HSE06-D3(BJ)//r2SCAN+rVV10 gives trimethylindium adsorbed on amorphous SiO2 with 4.1 OH per nm² (1.45 nm² cell) (remark: not checked against measurements; one patch of a glass that a learned potential made; the slab has a lower form) a molecular adsorption energy, E(surface + molecule) − E(surface) − E(molecule) of -0.80 eV.